formula & space group & case & functional & remark & result & measured \\
\hline
CdPdSr$_2$ & #123 & - & SCAN & - & V/N 28.4 Å3/atom & - \\
B8 aluminum monophosphide & - & under biaxial strain of -2.25% in the (11$\bar{2}$0) plane & HSE06 & - & average DOS within approximately ±0.2 eV of the Fermi level 0.070 states/eV per atom; strain energy 11.93 meV/atom; mean in-plane stress σ$_∥$ (positive = tensile) -5.510 GPa & - \\
As$_2$Cu$_3$O$_8$ & #2 & - & HSE06 & not the ground state & a 5.075 Å; lattice parameter b 5.618 Å; lattice constant c 6.374 Å; density ρ 4.877 g/cm^3; mean nearest-neighbour (NN) spacing 1.737 Å & As2Cu3O8 (monoclinic, P21/c): density = 5.16 g/cm³ \\
EuSe2 & P4/nmm & - & PBEsol & - & ΔH$_f$ -1.50 eV per atom & - \\
LiPbRhZr & #216 & - & revTPSS & - & ΔH$_f$ -0.53 eV per atom & - \\
mercury dibromide & #36 & - & rev-vdW-DF2 & - & calculated smallest direct gap 2.145 eV & band gap = 3.6 eV \\
dicalcium stannate & #55 & under biaxial strain of +3% in the (100) plane & HSE06 & - & calculated smallest direct gap 4.261 eV; strain energy 18.26 meV/atom; mean in-plane stress σ$_∥$ (positive = tensile) 7.356 GPa & unstrained Ca2SnO4 (Pbam): band gap = 5.05 eV \\
Al$_8$CoCu$_3$ & #21 & - & r2SCAN & doubtful & average DOS within approximately ±0.4 eV of the Fermi level 0.354 states/eV per atom & - \\
MnPt6In & P4/mmm & +5.4% shear strain between [110] and [001] & SCAN & - & 589 nm reflectivity 60.22 %; n(589 nm) 3.599; imaginary part of the refractive index at 589 nm 3.877; n(193 nm) 1.702; imaginary part of the refractive index at 193 nm 1.628 & - \\
N$_6$Sr & #70 & - & PET-OMat-S (machine-learned potential) & - & Hill-averaged shear modulus G$_H$ 16.85 GPa; isotropic Young's modulus in the Voigt–Reuss–Hill (VRH) scheme 43.77 GPa; Poisson's ratio (Hill) 0.299; isotropic aggregate V$_P$ 4.747 km s⁻¹; isotropic aggregate V$_S$ 2.542 km s⁻¹; Debye temperature Θ$_D$ from the average sound velocity 338.2 K & - \\
C2H6Cd & P21/c & on the lattice of C2H6Zn & r2SCAN+SOC & - & calculated VBM–CBM gap 3.97 eV & - \\
Cr$_8$Re & #139 & - & PBEsol & - & average DOS within approximately ±0.2 eV of the Fermi level 0.806 states/eV per atom & - \\
MgTl2CdF6 & P4/mmm & at 6 GPa & GLLB-SC & - & average electron effective mass 0.51 m_e & - \\
lead(II) carbonate & #59 & - & HSE06 & - & average electron effective mass 1.49 m_e & - \\
Co$_3$Ni$_2$RuSi$_4$ & #12 & - & OFR2 & - & calculated VBM–CBM gap 0.00 eV & - \\
CuGe$_2$InO$_6$ & #146 & - & PBEsol & - & V/N 10.8 Å3/atom & - \\